First-principles data

[r2SCAN meta-GGA] In₅LiS₄Se₄ (space group P-42m, tetragonal): CBM effective mass = 0.19 m_0
[r2SCAN meta-GGA] Zr3Zn4In2 (space group C2/m): average DOS within approximately ±0.2 eV of the Fermi level = 0.403 states/eV per atom
[mBEEF] YCuP (space group P63/mmc), neutral Y interstitial, 24-atom cell: average DOS within approximately ±0.4 eV of the Fermi level = 0.313 states/eV per atom
[MACE-MPA-0 (machine-learned potential)] AgYSrSTe₂ (space group Cmcm, orthorhombic), neutral vacancy on the Y sublattice (VY), 36-atom cell, chemical potentials of the pure elements (remark: doubtful: the cell, or its vacuum, may be too small for this result): defect formation energy = 4.7 eV
[DFT (PBEsol)] NaBa2O6At (space group Fm-3m) (remark: doubtful): directionally averaged hole effective mass (harmonic mean) = 1.552 m_0
[r2SCAN meta-GGA] Ta₃HfSiGe (space group C2, monoclinic): average volume per atom = 17 Å³/atom
[HSE06 hybrid DFT] MnTlAsI₆ (space group P312, trigonal), (11-20)-oriented surface, d_slab = 7.3 Å: computed Eg = 2.9 eV
[PET-OMat-S (machine-learned potential)] HfMn4P2 (space group P42/mnm): average volume per atom = 12 Å³/atom
[r2SCAN+D3(BJ)+SOC] scandium oxide Sc₃O (space group R-3c, rhombohedral), Lu at the Sc position (LuSc), 1 in every 24 substituted: average DOS within approximately ±0.4 eV of the Fermi level = 1.002 states/eV per atom
[r2SCAN+rVV10] NbPd (space group P4/mmm), (110) surface, 7.9 Å film: work function Φ = 4.3 eV
[r2SCAN meta-GGA] CdSe (cadmium selenide) (space group P4₂/mnm, tetragonal), (001)-oriented surface, d_slab = 4.3 Å: computed Eg = 2.7 eV [lab value: bulk CdSe (phase not stated): band gap 1.74 eV (bulk, direct)]
[DFT-LDA] YMn2B2 (space group I4/mmm), Al substituting for B, 1 in 10: average DOS within approximately ±0.4 eV of the Fermi level = 0.701 states/eV per atom, spin polarization around the Fermi energy = -1.89 %, total magnetization of the cell = 17.49 μB, largest single-site spin moment (m_max) = 2.043 μB
[mBEEF] calcium titanium nitride CaTi₂N₃ (space group Immm, orthorhombic), (010)-oriented surface, d_slab = 6.2 Å: average DOS within approximately ±0.2 eV of the Fermi level = 0.318 states/eV per atom
[DFT (PBEsol)] Ti-In compound Ti₂In₃ (space group P4/m, tetragonal), (100)-oriented surface, d_slab = 10.1 Å: average DOS within approximately ±0.2 eV of the Fermi level = 0.886 states/eV per atom
[SCAN+rVV10] niobium chromium silicide Nb₂Cr₃Si (space group P6₃/mmc, hexagonal), neutral Cr antisite on the Nb site (CrNb), calculated in a cell of 36 atoms: average DOS within approximately ±0.4 eV of the Fermi level = 0.576 states/eV per atom
[rVV10] HfTeSe₄ (space group P2/m, monoclinic), 2D slab, 1 monolayer (remark: doubtful): CBM effective mass = 0.16 m_0